Simulation summary

compound & symmetry & theory & real relative permittivity (n² − k²) at 633 nm & ε″(633 nm) \\
\hline
RbAu2In2 intermetallic & C2/m & DFT (r2SCAN) & -7.4 & 11 \\
Zr4CoBi2 intermetallic & I4/mcm & DFT (r2SCAN) & 7.9 & 20 \\
Y8CP3Te4 & R-3m & r2SCAN+rVV10 & 9.2 & 6.6 \\
SrMgZn intermetallic & P21/c & DFT (r2SCAN) & -13 & 10 \\